* O dangling bond (backed by two Hf) with F in place of the O near the interface of amorphous HfO2 on monolayer WS2, depth in a-HfO2 = 1.5 Å, relative to interface 2: HISS (remark: one site in one model; shallow levels aren't counted) energetically favoured defect charge q throughout the energy gap of single-layer WS2 0.00 e